First-principles data

When the (010) ordered Zr0.5Hf0.5O2 surface (P21/m, No. 11) (3.4 Å thick film) is calculated with HSE06@PBE, the ionization energy is 8.4 eV.
We ran PBE+D3(BJ) on a nanosheet of α-SnO (1-layer-thick film) and found that its cleavage energy is 0.6 J/m2.
When the (010) CsGeBr2Cl surface (Cm, No. 8) (8.0 Å thick film) is calculated with HSE06@PBE, the electron affinity is 2.5 eV.
When the (11-20) ordered Rb0.5K0.5Cl surface (R-3m, No. 166) (11.3 Å thick film) is calculated with GGA-PBEsol, the ionization energy is 5.7 eV.
When the (100) Bi2O2Se surface (I4/mmm, No. 139) (3.9 Å thick film) is calculated with GGA-PBEsol, the mean distance to the nearest neighbour is 2.270 Å, the distance between the film's outermost nuclei is 1.977 Å and the shortest distance between two atoms is 2.101 Å.
We ran PBEsol0 on CsPbBr2Cl (P4/mmm, No. 123) and found that its computed band gap is 2.7 eV. Experimentally, CsPbBr2Cl (phase not stated) has a band gap of 2.57 eV (polycrystal).
When the (110) PtAl surface (P4/mmm, No. 123) (13.5 Å thick film) is calculated with MACE-MPA-0 (machine-learned potential), the surface energy is 0.8 J/m2.
We ran GGA-PBEsol on a (110) film of YPtCd (about 8 Å thick, with Mg for the outermost Cd) and found that its work function is 3.8 eV.
We ran EAM (force field) on the (001) Nb surface (13.2 Å thick film) and found that its surface energy is 2.4 J/m2. Experiment gives Nb (Im-3m) a mean surface energy of 2.21 J/m² (at melting point, in vacuum, zero creep).
We ran PBEsol0 on the neutral point defect v_Se (next to 3 Ti) in TiSn2S4Se2 (P3m1, No. 156) (periodic cell with 36 atoms) (remark: doubtful) and found that its net spin moment of the cell is 2 μB.
When a sheet of HfSSe (P3m1) (3 layers) is calculated with PBE+D3(BJ), the mean distance to the nearest neighbour is 2.581 Å, the height between the outermost atoms is 14.92 Å and the mean spacing of the layers is 5.940 Å.
We ran GGA-PBE on ordered Sn0.5Ge0.5 (R-3m, No. 166) and found that its density of states within about 0.2 eV of the Fermi level is 0.186 states/eV per atom and its mean Fermi velocity is 5.053 10⁵ m/s.
We ran rev-vdW-DF2 on a nanosheet of PbSnO2 (P21/m, No. 11) (1-layer-thick film) and found that its electron affinity is 2.4 eV.
We ran GGA-PBE on the (0001) Mn3Sn surface (P63/mmc, No. 194) (6.5 Å thick film) and found that its mean distance to the nearest neighbour is 2.579 Å, its distance between the film's outermost nuclei is 4.887 Å and its shortest distance between two atoms is 2.506 Å.
We ran GGA-PBE on the (001) AuAg3 surface (C2/m, No. 12) (9.8 Å thick film) and found that its density of states within about 0.2 eV of the Fermi level is 0.269 states/eV per atom.
We ran WC on ordered Mg0.25Hg0.25Cd0.5Te (I-4, No. 82) and found that its hole mass (harmonic mean over directions) is 0.151 m_e.
We ran GGA-PBE on the point defect Li_Cu in CuZnAl4 (I422, No. 97) (1 in every 4 substituted) and found that its substitution energy is 0.4 eV.
We ran GGA-PBE on CsRbBr2 (P4/mmm) and found that its shear modulus (Hill average) is 6.47 GPa, its Young's modulus (Hill average) is 16.64 GPa, its elastic constant C11 is 29.34 GPa, its elastic constant C12 is 4.58 GPa, its elastic constant C13 is 4.84 GPa and its elastic constant C33 is 29.78 GPa.
We ran PBE0@PBE on the (010) monoclinic KO3Cl surface (11.2 Å thick film) and found that its ionization energy is 8.2 eV.
When the (110) ordered In0.5Al0.5Sb surface (I-42d, No. 122) (9.0 Å thick film) is calculated with HSE06@PBE, the ionization energy is 5.0 eV.
We ran rSCAN on ordered In0.8Ga0.2Sb (Imm2, No. 44) and found that its computed band gap is 0.1 eV. When In0.8Ga0.2Sb (alloy, F-43m) is measured, the band gap is 0.23 eV (polycrystal, 300 K, electrical and optical).
We ran r2SCAN+rVV10 on a nanosheet of ordered W0.5Mo0.5Se1.5S0.5 (remark: doubtful) and found that its ionization energy is 5.4 eV.
When ordered In0.5Ga0.5Sb (Pmn21, No. 31) is calculated with r2SCAN+D3(BJ)-ATM, the formation energy is -0.2 eV/atom.
We ran GGA-PBEsol on PbSnSSe (R3m, No. 160) and found that its lowest optical phonon at the zone centre (negative if imaginary) is 42.34 cm⁻¹.